DFT (PBEsol) gives Al₂HfO₆Sn in No. 146 a heat of formation of -2.7 eV atom⁻¹.